Calculated properties

Calculations on a-La₀.₇₉Y₀.₂₁O₀.₇₈₂N₀.₄₇₉ with r²SCAN+rVV10 (remark: a learned potential made the glass) yield a density of 5.873 g/cm³, a Young's modulus of 72.1 GPa, a mean coordination of the cations of 5.47, a mean bond length of 2.434 Å and a formation energy of -2.74 eV/atom.

With DFT-r2SCAN, we obtain for a-(Al₂O₃)₀.₅(La₂O₃)₀.₃₆(Ta₂O₅)₀.₁₄ (remark: a learned potential made the glass) a computed gap with tail states of 4.06 eV.

Calculations on amorphous In62Sn24Zn14 oxide with r²SCAN with HSE06's shift (remark: a learned potential made the glass) yield a refractive index at 633 nm of 2.145.

With DFT-r2SCAN, we obtain for amorphous Si oxynitride with 40% N (remark: a learned potential made the glass) a formation energy of -2.04 eV/atom.

With r²SCAN with HSE06's shift, we obtain for a-Sb₁₇Te₆₈S₁₅ (at.%) (remark: a learned potential made the glass) a refractive index at 1550 nm of 4.536.

Calculations on a-As₄₀Se₄₅S₁₅ (at.%) with DFT-HSE06 (remark: a learned potential made the glass) yield a computed gap without tail states of 2.28 eV.

With r²SCAN with HSE06's shift, we obtain for amorphous Sb40S47Se13 (remark: a learned potential made the glass) a refractive index at 1550 nm of 2.843.

Calculations on a-Si₄₂Se₅₈ (at.%) with r²SCAN with HSE06's shift (remark: a learned potential made the glass) yield a refractive index at 1550 nm of 2.234.

With r²SCAN+rVV10, we obtain for a-Si₀.₇Ba₀.₂Y₀.₁O₁.₃₆₁N₀.₂₅₉ (remark: a learned potential made the glass) a density of 3.562 g/cm³, a Young's modulus of 77.7 GPa, a mean coordination of the cations of 4.95, a mean bond length of 2.107 Å and a formation energy of -2.83 eV/atom.

Calculations on amorphous Sn58Zr22Hf14In6 oxide with r²SCAN+rVV10 (remark: a learned potential made the glass) yield a density of 6.761 g/cm³, a Young's modulus of 146 GPa, a mean coordination of the cations of 6.09, a mean bond length of 2.093 Å and a formation energy of -2.46 eV/atom.

Calculations on a-Si₀.₆₄Al₀.₂₇Ca₀.₀₉O₁.₂₂₆N₀.₃₆₆ with DFT-r2SCAN (remark: a learned potential made the glass) yield a static dielectric constant of 7.09.

Calculations on a-Zr₀.₈₁Hf₀.₁₄Si₀.₀₅O₁.₁₀₆N₀.₅₉₆ with DFT-r2SCAN (remark: a learned potential made the glass) yield a static dielectric constant of 25.7.

Calculations on a-In₁₃Ge₇Te₈₀ (at.%) with DFT-r2SCAN (remark: a learned potential made the glass) yield a static dielectric constant of 35.8.

Calculations on amorphous Hf53Al27Zr20 oxide with DFT-r2SCAN (remark: a learned potential made the glass) yield a static dielectric constant of 17.4.

With DFT-r2SCAN, we obtain for amorphous Si57La43 oxide (remark: a learned potential made the glass) a static dielectric constant of 11.9.

Calculations on a-(ZnO)₀.₆₁₁(In₂O₃)₀.₂₀₈(Ga₂O₃)₀.₁₈₁ with r²SCAN with HSE06's shift (remark: a learned potential made the glass) yield a refractive index at 633 nm of 2.054.

With DFT-r2SCAN, we obtain for a-Si₅₀As₂₀Te₃₀ (at.%) (remark: a learned potential made the glass) a static dielectric constant of 12.3.

Calculations on a-(SnO₂)₀.₅₇₁(In₂O₃)₀.₂(Al₂O₃)₀.₁₇₉(Ga₂O₃)₀.₀₅ with DFT-r2SCAN (remark: a learned potential made the glass) yield a static dielectric constant of 14.0.

With r²SCAN with HSE06's shift, we obtain for a-(Y₂O₃)₀.₃₂₄(HfO₂)₀.₅₂₉(Al₂O₃)₀.₁₄₇ (remark: a learned potential made the glass) a computed Tauc gap of 5.51 eV and a refractive index at 633 nm of 1.966.

With r²SCAN+rVV10, we obtain for a-(Bi₂O₃)₀.₃₉₉(TeO₂)₀.₆₀₁ (remark: a learned potential made the glass) a density of 7.179 g/cm³, a Young's modulus of 38.9 GPa, a mean coordination of the cations of 4.77, a mean bond length of 2.194 Å and a formation energy of -1.23 eV/atom.

With r²SCAN with HSE06's shift, we obtain for a-(HfO₂)₀.₇₈₄(Lu₂O₃)₀.₁₃₆(ZrO₂)₀.₀₈ (remark: a learned potential made the glass) a computed Tauc gap of 5.38 eV and a refractive index at 633 nm of 2.079.

Calculations on amorphous Hf82La12Si6 oxide with DFT-r2SCAN (remark: a learned potential made the glass) yield a static dielectric constant of 19.1.

With r²SCAN with HSE06's shift, we obtain for amorphous Al77Hf17Sr6 oxynitride with 7% N (remark: a learned potential made the glass) a computed Tauc gap of 5.20 eV and a refractive index at 633 nm of 1.794.

With r²SCAN+rVV10, we obtain for amorphous La50Si27Te23 oxide (remark: a learned potential made the glass) a density of 5.245 g/cm³, a Young's modulus of 65.7 GPa, a mean coordination of the cations of 5.58, a mean bond length of 2.259 Å and a formation energy of -2.96 eV/atom.

With DFT-r2SCAN, we obtain for a-Ge₂₀As₄₅Se₃₅ (at.%) (remark: a learned potential made the glass) a static dielectric constant of 12.2.

With DFT-r2SCAN, we obtain for a-C₅₀Si₃₀H₁₄B₆ (2.181 g/cc) (remark: a learned potential made the glass) a static dielectric constant of 8.88.

Calculations on a-Si₀.₈₈B₀.₀₆Ca₀.₀₆O₀.₄₅₆N₀.₉₆₉ with r²SCAN with HSE06's shift (remark: a learned potential made the glass) yield a computed Tauc gap of 4.92 eV and a refractive index at 633 nm of 1.870.

With DFT-r2SCAN, we obtain for a-Sb₆Se₇₃S₂₁ (at.%) (remark: a learned potential made the glass) a static dielectric constant of 8.27.

Calculations on a-Ge₃₂Te₂₅.₈Se₄₂.₂ (at.%) with DFT-HSE06 (remark: a learned potential made the glass) yield a computed gap without tail states of 1.66 eV.

Calculations on a-(Nb₂O₅)₀.₅₆(Ta₂O₅)₀.₂₉(La₂O₃)₀.₁₅ with DFT-r2SCAN (remark: a learned potential made the glass) yield a static dielectric constant of 20.3.

With r²SCAN with HSE06's shift, we obtain for a-(Ta₂O₅)₀.₃₇(SiO₂)₀.₆₃ (remark: a learned potential made the glass) a computed Tauc gap of 5.12 eV and a refractive index at 633 nm of 1.777.

Calculations on a-Si₃₉Te₆₁ (at.%) with r²SCAN+rVV10 (remark: a learned potential made the glass) yield a density of 4.296 g/cm³, a Young's modulus of 21.6 GPa, a mean coordination of 2.79, a mean bond length of 2.519 Å and a formation energy of 0.0265 eV/atom.